Computed values

Task: estimate the DFT (r2SCAN) result for W11Al4 (P4_2/mnm).
Answer: density ρ 15.33 g/cm3, energy above the convex hull of competing phases 55 meV/atom, energy of cohesion 6.83 eV per atom and total density of states (TDOS) at E_F 0.52 per eV per atom